Task: estimate the BEEF-vdW result for Cu2NiPd4 [C2/m] (remark: doubtful: it includes the strain energy of another functional's geometry).
Answer: mixing energy relative to Cu2Pd5 and Cu2Ni5 in the C2/m structure 3.114 meV/atom

Q: What does BEEF-vdW give for monoclinic PdNi4Cu2 [Cm] (remark: doubtful: it includes the strain energy of another functional's geometry)?
A: The mixing energy relative to Cu2Pd5 and Cu2Ni5 in the C2/m structure is 21.38 meV/atom.